When the (001) surface of FrLi3Al8Sb4Te8 [I-4m2] is calculated with r2SCAN+rVV10, the semilocal electron affinity is 0.14 eV and the semilocal ionisation energy is 1.75 eV.

We ran r2SCAN+rVV10 on the (110) surface of MgBeSn2As4 [I-4] (remark: from the mean of two faces 0.4 eV apart; about 0.3 eV less on a face of like energy) and found that its semilocal electron affinity is 4.28 eV and its semilocal ionisation energy is 5.20 eV.

When S₂TeZn₃(0 1 0) [No. 9] is calculated with DFT (r2SCAN), the semilocal electron affinity is 3.84 eV and the semilocal ionisation energy is 5.81 eV.

We ran DFT (r2SCAN) on beta-trisilicon tetranitride(11-20) [No. 176] and found that its semilocal electron affinity is 1.06 eV and its semilocal ionisation energy is 6.06 eV. In experiments on Si3N4 (amorphous), the electron affinity is 2 eV.

We ran r2SCAN+rVV10 on Cd₃ClHS₃(0 1 0) [No. 31] and found that its semilocal electron affinity is 4.27 eV and its semilocal ionisation energy is 6.47 eV.

We ran r2SCAN+rVV10 on Cl₄HIn₅O₆(0 0 1) [No. 11] and found that its semilocal electron affinity is 5.59 eV and its semilocal ionisation energy is 7.94 eV.

When InS₃Si(0001) [No. 162] is calculated with r2SCAN+rVV10, the semilocal electron affinity is 4.84 eV and the semilocal ionisation energy is 6.38 eV.

We ran r2SCAN+rVV10 on Al₄F₂₄InK₄Na₄Tl₃(1 1 0) [No. 111] (remark: about 1.3 eV less on a face of like energy) and found that its semilocal electron affinity is 1.18 eV and its semilocal ionisation energy is 6.01 eV.

When the (10-10) surface of KNiP3O9 [R3] is calculated with r2SCAN+rVV10, the semilocal electron affinity is 4.54 eV and the semilocal ionisation energy is 8.00 eV.

We ran r2SCAN+rVV10 on BCsP₄Si₃(0 0 1) [No. 1] and found that its semilocal electron affinity is -0.11 eV and its semilocal ionisation energy is 1.51 eV.

We ran DFT (r2SCAN) on the (0 1 3) facet of Ac₂S₃ (actinium sesquisulfide) [No. 62] and found that its semilocal electron affinity is 3.10 eV and its semilocal ionisation energy is 4.62 eV.

When H₃Li₂NTe(10-10) [No. 156] is calculated with r2SCAN+rVV10, the semilocal electron affinity is 1.18 eV and the semilocal ionisation energy is 4.02 eV.

When the (001) surface of Ca2Hg5Cd5O10(OH)2Cl2 [P21/m] is calculated with r2SCAN+rVV10, the semilocal electron affinity is 4.79 eV and the semilocal ionisation energy is 6.59 eV.

We ran r2SCAN+rVV10 on Ag₂Cs₃LiS₂Te(0 0 1) [No. 11] and found that its semilocal electron affinity is -0.20 eV and its semilocal ionisation energy is 1.44 eV.

We ran r2SCAN+rVV10 on the (1 0 0) facet of GaSbO₄ (gallium antimonate) [No. 109] and found that its semilocal electron affinity is 6.44 eV and its semilocal ionisation energy is 8.22 eV.

We ran r2SCAN+rVV10 on CdHgInO₁₄Ta₃Tl₂(0 1 -1) [No. 2] (remark: about 0.5 eV less on a face of like energy; a learned potential puts a cut that couldn't be used 0.10 J/m² lower) and found that its semilocal electron affinity is 6.56 eV and its semilocal ionisation energy is 7.70 eV.

When the (110) surface of FeC [F-43m] is calculated with r2SCAN+rVV10 (remark: a learned potential puts a cut that couldn't be used 0.29 J/m² lower), the semilocal electron affinity is 5.11 eV and the semilocal ionisation energy is 5.79 eV.

We ran DFT (r2SCAN) on the (100) surface of Cs2Li2SeS [C2/m] (remark: the crystal distorts in a learned potential) and found that its semilocal electron affinity is 2.43 eV and its semilocal ionisation energy is 4.53 eV.

We ran r2SCAN+rVV10 on AlGa₂S₂Se₂(0 1 0) [No. 58] and found that its semilocal electron affinity is 4.56 eV and its semilocal ionisation energy is 6.43 eV.

We ran r2SCAN+rVV10 on CaF₆Sn(10-10) [No. 163] and found that its semilocal electron affinity is 3.57 eV and its semilocal ionisation energy is 10.12 eV.

When Cs₂Li₄NaSbTe₂(11-20) [No. 160] is calculated with r2SCAN+rVV10 (remark: a learned potential puts a cut that couldn't be used 0.08 J/m² lower), the semilocal electron affinity is 1.78 eV and the semilocal ionisation energy is 3.24 eV.

We ran r2SCAN+rVV10 on B₆NpO₁₂(0 0 1) [No. 15] and found that its semilocal electron affinity is 5.87 eV and its semilocal ionisation energy is 6.90 eV.

When FeRu₃Te₄Zr₄(1 0 2) [No. 121] is calculated with r2SCAN+rVV10, the semilocal electron affinity is 2.45 eV and the semilocal ionisation energy is 3.75 eV.

When the (001) surface of SrO2 [I4/mmm] is calculated with r2SCAN+rVV10, the semilocal electron affinity is 1.66 eV and the semilocal ionisation energy is 5.08 eV.